Q: What does harmonic transition-state theory on rev-vdW-DF2 give for splitting of RhCl(PF3)2* into RhCl(PF3)* and PF3* on the (111) face of rhodium with preadsorbed oxygen at 5.1 × 10¹⁴ cm⁻² (supercell area of 1.57 nm²) (remark: this method missed its lab check on clean surfaces' barriers; the barrier may be too high, as the path starts above the reactants' lowest state; may be too fast, as any rise to the separated fragments isn't counted)?
A: The log10 of the forward rate constant in s⁻¹ (200 °C) is 5.7, the log10 of the forward rate constant in s⁻¹ (300 °C) is 6.9, the log10 of the forward rate constant in s⁻¹ (400 °C) is 7.7 and the log10 of the reaction probability per collision from the gas (300 °C, if the layer doesn't block it) is 0.0.

Q: What does harmonic transition-state theory on r2SCAN+rVV10//rev-vdW-DF2 give for the reaction Ru(cod)(CO)3* → Ru(cyclo[CCH2CH2CHCHCH2CH2CH])(CO)3* + H* on Ru(0001) precovered with 7.5 O per nm² (1.59 nm² cell, cod: 1,5-cyclooctadiene) (remark: the same calculation in rev-vdW-DF2 missed its lab check on clean surfaces' barriers; a ligand is bound by another atom than usual; may be too fast, as any rise to the separated fragments isn't counted)?
A: The log10 of the forward rate constant in s⁻¹ (200 °C) is 7.1, the log10 of the forward rate constant in s⁻¹ (300 °C) is 8.0 and the log10 of the forward rate constant in s⁻¹ (400 °C) is 8.7.

Q: What does harmonic transition-state theory on RPBE//rev-vdW-DF2 give for the reaction N2H4* → 2 NH2* on Ir(211) precovered with 1.6 (MeCp) per nm² (surface cell area 1.82 nm²)?
A: The log10 of the forward rate constant in s⁻¹ (200 °C) is 12.9, the log10 of the forward rate constant in s⁻¹ (300 °C) is 13.0, the log10 of the forward rate constant in s⁻¹ (400 °C) is 13.1 and the log10 of the backward rate constant in s⁻¹ (300 °C, per site at unit coverages) is -9.8.

Q: What does harmonic transition-state theory on RPBE//rev-vdW-DF2 give for the reaction MoH2(EtCp)2* → MoH2(cyclo[C(CH2CH2)CHCHCHCH])(EtCp)* + H* on Mo(110) precovered with 9.1 CO per nm² (surface cell area 1.75 nm²) (remark: an adsorbate's ring lies on the surface, and has nearly left its metal; an adsorbed state may be short-lived; the barrier may be far too high, as the path may not begin at the reactant's lowest pose; may be too fast, as any rise to the separated fragments isn't counted; the reactant is unbound in this method, so this means little)?
A: The log10 of the forward rate constant in s⁻¹ (200 °C) is -19.1, the log10 of the forward rate constant in s⁻¹ (300 °C) is -13.7 and the log10 of the forward rate constant in s⁻¹ (400 °C) is -9.8.